DFT results

(101)-oriented α-cristobalite SiO2 with a single-silanol surface concentration of 4.9 × 10¹⁴ cm⁻², adsorbed product of the step O-Hf(NEt2)3* → O-HfH(NEt2)2* + EtN=CHMe (earlier: Hf(NEt2)4 binds at O-H and loses NEt2 as HNEt2), 0.61 nm⁻² coverage by r²SCAN on r²SCAN+rVV10 geometries (remark: the product may have lower forms) -> change in vacuum level on adsorption (after minus before) -0.36 eV
hydroxylated (-111) face of monoclinic-phase ZrO2 bearing 4.5 bridging OH groups per square nanometer, intact adsorbed acetylacetone (enol), 0.75 nm⁻² coverage by r²SCAN on r²SCAN+rVV10 geometries (remark: at best metastable, as a reacted form is lower; a bond of the surface opens) -> change in vacuum level on adsorption (after minus before) -0.34 eV
hydroxylated α-Al2O3(0001) termination with 15.3 μ-OH/nm², adsorbed product of the step O-H* + O-AlEt2* → (O)2AlEt* + C2H6 (earlier: AlEt3 monomer binds at O-H and loses Et as C2H6), 0.73 nm⁻² coverage by r²SCAN on r²SCAN+rVV10 geometries (remark: the product may have lower forms) -> change in vacuum level on adsorption (after minus before) 0.37 eV
amorphous HfO2 with 6.7 OH per nm², intact adsorbed CO, coverage 0.84 per nm² by r²SCAN on r²SCAN+rVV10 geometries (remark: one small patch, and a learned potential made the glass) -> change in vacuum level on adsorption (after minus before) -0.07 eV